Calculated properties

Task: estimate the vdW-DF-cx result for LaYO2H2 (P4/nmm) (remark: doubtful: it includes the strain energy of another functional's geometry).
Answer: excess enthalpy over a mechanical mixture of P4/nmm LaOH and P4/nmm YOH 21.72 meV per atom

Task: estimate the vdW-DF-cx result for LaY7O8H8 (P4mm) (remark: doubtful: it includes the strain energy of another functional's geometry).
Answer: excess enthalpy over a mechanical mixture of P4/nmm LaOH and P4/nmm YOH 10.58 meV per atom